r²SCAN+D3(BJ) run on half-Heusler lithium zinc arsenide finished: conduction-band effective mass = 0.09 m_e
DFT-LDA run on ZnSnO2 (P4mm) finished: conduction-band effective mass = 0.48 m_e
revPBE run on rhombohedral Li2 Nb1 O6 Ta1 (R3), at 10 GPa (remark: doubtful) finished: conduction-band effective mass = 3.44 m_e
r²SCAN+rVV10 run on trigonal Al4 S1 Se3 (P3m1) finished: conduction-band effective mass = 0.49 m_e
DFT-LDA run on orthorhombic In1 Se5 Sr2 Y1 (Cmc21), on the lattice of Ba2YInSe5 finished: conduction-band effective mass = 0.19 m_e
DFT (PBE) run on monoclinic Cd1 Mg4 O6 Zn1 (Cm) finished: conduction-band effective mass = 0.25 m_e
LDA+U run on monoclinic N4 Nb1 O4 Ta3 (Cm) (remark: doubtful) finished: conduction-band effective mass = 0.84 m_e
rev-vdW-DF2 run on hexagonal In1 O3 Sc1 (P63/mmc), -0.75% biaxial strain in the (0001) plane finished: conduction-band effective mass = 0.30 m_e
DFT (PBE) run on monoclinic Ir1 O4 Ta1 (P21/c) (remark: doubtful: the gap is so narrow that the bands may be inverted) finished: conduction-band effective mass = 0.83 m_e
WC run on Al4P3As (R3m) finished: conduction-band effective mass = 0.32 m_e
DFT-LDA run on orthorhombic As1 B3 Ga2 N4 (Imm2) finished: conduction-band effective mass = 0.44 m_e
DFT-LDA run on tetragonal Cd1 Sn1 Te4 Tl2 (I-42m), -0.75% uniaxial strain along [110] (remark: doubtful: the gap is so narrow that the bands may be inverted) finished: conduction-band effective mass = 0.16 m_e
DFT-LDA run on PbCd3Se4 (R3m) finished: conduction-band effective mass = 0.20 m_e
DFT (PBEsol) run on YSc2InN4 (P2/m), +2.4% biaxial strain in the (001) plane finished: conduction-band effective mass = 0.28 m_e
r2SCAN meta-GGA run on triclinic Ag3VO4 (silver orthovanadate) (P-1), +3% biaxial strain in the (001) plane finished: conduction-band effective mass = 1.59 m_e
PBEsol+D3(BJ) run on trigonal Cd1 S1 Se1 Zn1 (P3m1) finished: conduction-band effective mass = 0.10 m_e